First-principles data

| Formula | Symmetry | Theory | Compression modulus [GPa] |
|---|---|---|---|
| LaCoAl4 | Pmma, #51 | DFT (r2SCAN) | 90 |
| ScTeSe | Cmcm | r2SCAN+rVV10 | 49 |
| CuAgAu4 | C2/m | DFT (r2SCAN) | 144 |
| HfTa3Ga2 | Fmm2, #42 | DFT (r2SCAN) | 183 |
| MgCuAuIn | F-43m | DFT (r2SCAN) | 98 |
| Hf3Cu4Ga2 | P-62m, #189 | DFT (r2SCAN) | 146 |
| Na2Al2Si3O10·3H2O | Cc, #9 | DFT (r2SCAN) | 50 |
| Cu6SnWSe8 | F-43m, #216 | DFT (r2SCAN) | 53 |
| Ca6Ge2O | Fm-3m, #225 | DFT (r2SCAN) | 46 |
| Bi3FeO7 | P21 | r2SCAN+U | 102 |
| LaCu2GaSi | P4/nmm, #129 | DFT (r2SCAN) | 104 |
| HfZn | Pm-3m, #221 | DFT (r2SCAN) | 126 |
| Ba2MnHfO6 | Fm-3m, #225 | r2SCAN+U | 173 |
| Sr5Si3 | I4/mcm | DFT (r2SCAN) | 34 |
| V2MnGa | Immm, #71 | DFT (r2SCAN) | 102 |
| Sr4BiSbO | I4mm, #107 | r2SCAN+rVV10 | 42 |
| ordered Ba0.8Sr0.2Te | R-3m, #166 | r2SCAN+rVV10 | 33 |
| ordered Y3SiTe1.5S0.5 | C2/m, #12 | r2SCAN+rVV10 | 72 |
| CaGa3Al4 | P4/mmm, #123 | DFT (r2SCAN) | 66 |
| Ag3AlF6 | P21/c, #14 | DFT (r2SCAN) | 68 |
| ordered Mg0.5Cd0.5S | C2/m, #12 | DFT (r2SCAN) | 81 |
| alpha-CrF4 | - | r2SCAN+U+rVV10 | 36 |
| Ba2MoO5 | Pna21, #33 | DFT (r2SCAN) | 68 |
| TiVCoAl | F-43m, #216 | DFT (r2SCAN) | 154 |